Within harmonic transition-state theory on rev-vdW-DF2, the MoO$_2$I$_2$ + Zn → MoO$_2$I + ZnI reaction with all species adsorbed on Mo(110) (remark: this method missed its lab check on barriers; the barrier may be too low, as DFT didn't follow the whole path) is found to have a log10 of the forward rate constant in s⁻¹ (200 °C, per site at unit coverages) of 0.8, a log10 of the forward rate constant in s⁻¹ (300 °C, per site at unit coverages) of 2.9 and a log10 of the forward rate constant in s⁻¹ (400 °C, per site at unit coverages) of 4.4. the reaction Ru(tmm)* → Ru(CH2C(CH)CH2)* + H* on Ru(0001) (tmm: trimethylenemethane) was studied in harmonic transition-state theory on r2SCAN+rVV10//rev-vdW-DF2 (remark: the same calculation in rev-vdW-DF2 missed its lab check on barriers), where its log10 of the forward rate constant in s⁻¹ (200 °C) equals 8.7, its log10 of the forward rate constant in s⁻¹ (300 °C) equals 9.4, its log10 of the forward rate constant in s⁻¹ (400 °C) equals 10.0 and its log10 of the backward rate constant in s⁻¹ (300 °C, per site at unit coverages) equals 5.9.